Computed values

Crystal & Symmetry & System & Theory & Remark & Result \\
\hline
Hf3RhCo2Al3 & - & (10-10) film, about 12 Å thick (on the ordered crystal's own axes), with Ti for the outermost Hf & HSE06 & - & DOS near EF (about ±0.2 eV) 0.495 states/eV per atom \\
In₂Al₂PSbAs₂ & Cmm2, no. 35 & - & HSE12 & - & calculated band-gap energy 1.3 eV \\
CsO₃Cl(112̄0) slab & R3m, no. 160 & 12.7 Å film & r2SCAN+rVV10 & doubtful: it includes the strain energy of another functional's geometry & surface energy σ 0.3 J/m² \\
Cu₂InAlS₄ & I4̄2m, no. 121 & substitutional Zn impurity at the Cu site, 1 in 8 & vdW-DF2 & - & energy of substitution -0.1 eV \\